the (010) ScHfTaO6 surface [Pbcn, #60] (against: SiC) was studied in band alignment (HSE06, as a correction to r2SCAN) (remark: from the mean of two faces 0.5 eV apart; about 0.9 eV more on a face of like energy), where its valence-band discontinuity ΔEv seen by holes from cubic SiC (HSE06 hybrid functional) equals 1.45 eV.

Within band alignment (HSE06, as a correction to r2SCAN), the (100) Nd2Si2O7 surface [P-1, #2] (against: SiC) (remark: about 0.3 eV more on a face of like energy; 4f levels left out) is found to have a valence-band discontinuity ΔEv seen by holes from cubic SiC (HSE06 hybrid functional) of 1.79 eV and a min(CBO, VBO) vs. cubic SiC (HSE06, most stable face) of 1.79 eV.

the (210) YHfTaO6 surface [Pna21, #33] (against: SiC) was studied in band alignment (HSE06, as a correction to r2SCAN) (remark: about 0.8 eV more on a face of like energy), where its valence-band discontinuity ΔEv seen by holes from cubic SiC (HSE06 hybrid functional) equals 0.86 eV and its min(CBO, VBO) vs. cubic SiC (HSE06, most stable face) equals 0.86 eV.

the (112) GdAlO3 perovskite surface [Pnma, #62] (against: SiC) was studied in band alignment (HSE06, as a correction to r2SCAN) (remark: about 0.3 eV less on a face of like energy), where its valence-band discontinuity ΔEv seen by holes from cubic SiC (HSE06 hybrid functional) equals 1.36 eV and its min(CBO, VBO) vs. cubic SiC (HSE06, most stable face) equals 1.36 eV.

Within band alignment (HSE06, as a correction to r2SCAN), the (001) AlTaO4 surface [C2/m, #12] (remark: about 0.4 eV more on a face of like energy) is found to have a valence-band discontinuity ΔEv seen by holes from cubic SiC (HSE06 hybrid functional) of 1.72 eV.